Simulation summary

rVV10 predicts that 1T-VSe2 (P-3m1) (+4.5% shear strain between [1-100] and [11-20]) has an electronic density of states near the Fermi level (within about 0.2 eV) of 0.558 states/eV per atom, an average Fermi velocity of 2.683 10⁵ m/s, a spin polarization ratio near the Fermi energy of 12.95 %, a max. atomic spin moment ms of 0.852 Bohr magnetons, an E(ε) − E(0) of 5.613 meV per atom and a τ_shear of 1.916 GPa.
HSE06 predicts that rhombohedral ordered Mg₀.₆Hg₀.₄S₀.₂Se₀.₈ (R3m, rhombohedral) has a theoretical band-gap energy of 1.02 eV.
rVV10 gives TaMnTe4 (P2/m) a K0 of 30 GPa.
HSE06 gives tetragonal Sr₂MgLi (P4mm, tetragonal) an electronic density of states near the Fermi level (within about 0.2 eV) of 0.383 states/eV per atom, an average Fermi velocity of 5.501 10⁵ m/s, a GH of 10.47 GPa, a VRH Young's modulus of 25.60 GPa, a C11 of 28.09 GPa and a C12 of 7.41 GPa.